Simulation summary

Q: What does r²SCAN give for C on Si's site next to Zn on Si's site in diamond cubic Si (Fd-3m) (charge -1, Cs but nearly C3v symmetry, local vibrational mode: the highest of 3)?
A: The Δω_harm (¹²C→¹³C at defect C) is -21.1 cm^-1 and the change in harmonic wavenumber when one silicon-28 atom 1.94 Å from the defect's carbon is replaced by silicon-30 is -2.5 cm^-1.

Q: What does r²SCAN give for the C self-interstitial paired with B substituting for C in 4H-silicon carbide (P63mc) (4H polytype, charge -1, Cs symmetry, local vibrational mode: the 3rd highest of 3 found about its light atoms, in a phonon gap) (remark: its lab check passed, but had no case like this)?
A: The Δω_harm (¹²C→¹³C at defect C) is -6.4 cm^-1.

Q: What does r²SCAN give for Mg substituting for Si paired with C substituting for Si in alpha-quartz silica (P3221) (charge -1, C1 symmetry, local vibrational mode: the highest of 2, mainly a stretch of O-C) (remark: its lab check passed, but had no case like this)?
A: The Δω_harm (¹²C→¹³C at defect C) is -44.0 cm^-1 and the change in harmonic vibrational frequency on ¹⁸O labelling of one ¹⁶O lying 1.22 Å from the C of the defect is -31.1 cm^-1.

Q: What does r²SCAN give for interstitial N in monoclinic HfO2 (P21/c) (charge -1, at a 3-fold site of O, C1 symmetry, local vibrational mode: the only one, mainly a stretch of O-N) (remark: its lab check passed, but had no case like this; the structure may be metastable in r2SCAN)?
A: The change in harmonic vibrational frequency on ¹⁵N labelling of the ¹⁴N atom of the defect is -15.3 cm^-1 and the change in harmonic vibrational frequency on ¹⁸O labelling of one ¹⁶O lying 1.50 Å from the N of the defect is -22.7 cm^-1.